Simulation summary

Formula; Space group; System; Functional; Theoretical band gap [eV]
Ga2Al2N3P; P3m1; (0001) plane strained biaxially by +1.6%; HSE12s; 0.00